rev-vdW-DF2 run on (3-aminopropyl)triethoxysilane adsorbed on W(110), with half a layer of O in threefold hollows (2×1), coverage 0.59 per nm², intact finished: shortest adsorbate–surface N–W distance = 2.28 Å